Simulation summary

r2SCAN on r2SCAN+rVV10 geometries gives a surface Mo atom (bonded to 10 Mo, and to N of the adsorbate; 0.1 Å above the adsorbate-free surface's top heavy atom; one of 3 alike) beside intact adsorbed benzotriazole on bare Mo(110) slab (at a coverage of 0.89/nm²) an initial-state Bader charge of Mo (no core hole) of 0.23 e, a Bader atomic charge q(Mo) in the core-hole final state, hole charge counted of -0.21 e and a highest minus lowest initial-state Mo 3d5/2 core-level shift (CLS) among like atoms of 0.07 eV.